First-principles data

transition-state theory on rev-vdW-DF2//r²SCAN+rVV10 run on a-Si₃N₄ surface bearing 4.3 NH₂ groups and 4.3 NH groups per nm², reaction N-H* + Ru(tmm)(CO)3 → N-Ru(CO)3(tmm·H)* (Ru(tmm)(CO)3 = tricarbonyl(trimethylenemethane)ruthenium) at a full inhibitor layer of 2,2,6,6-tetramethyl-3,5-heptanedione (enol) (bound by Hthd + NH2* → C11H19O2* + NH3; 1.7 per nm²), in-plane cell area 1.16 nm², pressure of the gas 10 Pa (remark: not checked against measurements; from a constrained structure, not a true saddle; its edge-sharing tetrahedra may be unusually reactive; one patch of a glass that a learned potential made; the final products' energy is unknown; the slab has a lower form; with estimated vibrations) finished: log10(r_net / s⁻¹) per site at 150 °C, competing reactions neglected = -49.0, log10(r_net / s⁻¹) per site at 250 °C, competing reactions neglected = -39.7, log10(r_net / s⁻¹) per site at 350 °C, competing reactions neglected = -33.4
transition-state theory on r²SCAN+rVV10 run on amorphous Al₂O₃ surface bearing 7.2 OH groups per nm², reaction OctPO3H2 → C8H18O3P* + H* (by O-H scission; OctPO3H2 = octylphosphonic acid), in-plane cell area 2.22 nm², pressure of the gas 10 Pa (remark: this method missed its lab check on sticking probabilities; includes a surface proton's move; one patch of a glass that a learned potential made; other bonds change too; the product can fall back, so it assumes a further step that takes 1 s; the slab has a lower form) finished: log10(r_net / s⁻¹) per site at 150 °C, competing reactions neglected = -2.3, log10(r_net / s⁻¹) per site at 250 °C, competing reactions neglected = -1.7, log10(r_net / s⁻¹) per site at 350 °C, competing reactions neglected = -1.3, log10(r_net / s⁻¹) per site at 450 °C, competing reactions neglected = -1.0